DFT results

B2PSb (space group R3m), ε_[11-20] = +2%, uniaxial | r²SCAN (remark: without LO-TO splitting) | ω_max(Γ): 779 1/cm
Ba3Al2WO9 (space group P-3m1) | PBEsol | Hill shear modulus: 76.45 GPa | VRH Young's modulus: 197.1 GPa | c11: 304.7 GPa | c12: 100.3 GPa | c13: 63.93 GPa
Hf2Ge (space group I4/mcm) | OFR2 | density of states within about 0.2 eV of the Fermi energy: 0.396 states/eV per atom
HfRu2In (space group Fm-3m) | LDA | bulk elastic modulus: 220 GPa